Simulation summary

Compound, Case, Theory, Remark, Result
"slab model of the orthorhombic Pca21 HfO2 (101) surface (free-standing, 8 cation layers)", "polarization axis c, +3% applied biaxial strain, adsorbate-free", r2SCAN+rVV10, not checked against measurements; includes the effect of the field from its faces' net charge; it may have no barrier to the lower form; only metastable, "excess energy per surface area (mean of both faces, relative to the equally strained crystal) 2.135 J/m²; energy relative to the bulk monoclinic (P21/c) phase without strain 757.7 meV per cation; energy above the lowest structure found for this film 23 meV per cation"
a free-standing (101) film of 8 cation layers cut from polar orthorhombic (Pca21) ZrO2, "polar axis c, with 1 × (O replaced by 2 Cl) on each face per 37 Å² cell, faces named by its polarization as cut", r2SCAN on r2SCAN+rVV10 geometries, "not checked against measurements; the film left that phase as it relaxed, and what it became depends on the search", "excess energy per surface area (mean of both faces, relative to the crystal and free HCl and H2O at 0 K) 0.541 J/m²; energy relative to the bulk monoclinic (P21/c) phase and free HCl and H2O at 0 K 206.6 meV per cation; energy change from the bare film (per O replaced by 2 Cl, taking up HCl and giving off H2O, negative if favorable) -3.147 eV; vacuum level at the polarization's positive face minus that at its negative face 0.01 eV"